1. O6Pb2TiZr (P4/mmm): SevenNet-0 (machine-learned potential) K0 164 GPa; vs lab value: PbZr0.5Ti0.5O3 (alloy): bulk modulus 76 GPa (ceramic, sample possibly porous)
2. NbO6Sr2Zr (P4/mmm): GGA-PBE K0 162 GPa
3. α-tin: GFN1-xTB (tight binding) K0 59 GPa; vs lab value: bulk modulus 42.5 GPa (semiconducting form)
4. ordered Hg0.5Zn0.5Se (P3m1): GGA-PBE K0 48 GPa
5. BaInSi2Zr (Cmmm): PET-OMat-S (machine-learned potential) K0 53 GPa
6. GeSSe2Sn2 (P3m1): PET-OMAD-S (machine-learned potential) K0 43 GPa
7. GeHfSiTi (Pm): PET-OMat-S (machine-learned potential) K0 137 GPa
8. AlBiIn2P2 (P3m1): PET-OMAD-S (machine-learned potential) K0 55 GPa
9. TlRbNiF4 (I4mm): PET-OMat-S (machine-learned potential) K0 36 GPa
10. C2Co3Mg2Ni3 (P4mm): PET-OMat-S (machine-learned potential) K0 181 GPa
11. AlB2P2Sb (P3m1): MACE-MPA-0 (machine-learned potential) K0 89 GPa
12. ordered Mg0.25Zn0.75S (P3m1): PET-MAD-S 1.6+D3(BJ) (machine-learned potential) K0 73 GPa